Simulation summary

revPBE run on SiGe [P63/mmc] (remark: doubtful: it includes the strain energy of another functional's geometry) finished: energy difference ΔE with respect to the Imm2 phase = 336.0 meV/atom
LDA run on 4H-silicon carbide, relaxed from P63mc polymorph 2 finished: energy difference ΔE with respect to the Imm2 phase = -663.3 meV/atom
GGA-PBEsol run on SnSi₂ [P6/mmm, hexagonal] (remark: doubtful: it includes the strain energy of another functional's geometry) finished: energy difference ΔE with respect to the Imm2 phase = 238.1 meV/atom
LDA (VWN) run on Ca₃ZnO₄ [Pm3̄m, cubic] (remark: doubtful: it includes the strain energy of another functional's geometry) finished: energy difference ΔE with respect to the Imm2 phase = -59.25 meV/atom
GFN1-xTB (tight binding) run on SnGe [P6₃mc, hexagonal] finished: energy difference ΔE with respect to the Imm2 phase = -8.67 meV/atom
r2SCAN+D3(BJ) run on diindium tritelluride [P3m1, trigonal] (remark: doubtful: it includes the strain energy of another functional's geometry) finished: energy difference ΔE with respect to the Imm2 phase = 256.7 meV/atom
r²SCAN run on zinc metasilicate [Imm2, orthorhombic], starting from the monoclinic Cm structure finished: energy difference ΔE with respect to the Imm2 phase = 0.00 meV/atom
LAK run on NaLaZr₂O₆ [Fm3̄m, cubic] (remark: doubtful: it includes the strain energy of another functional's geometry) finished: energy difference ΔE with respect to the Imm2 phase = 122.6 meV/atom